Simulation summary

diamond cubic Si [Fd-3m], Cd on Si's site, in its lowest form at each charge
functional: HSE
remark: the spin is unsure; a charge isn't stable at this strain
change in formation energy at -2% biaxial strain in the (001) plane in the most favourable orientation (charge +1, Fermi level at the valence band top): 240 meV
change in formation energy at +2% biaxial strain in the (001) plane in the most favourable orientation (charge +1, Fermi level at the valence band top): -41 meV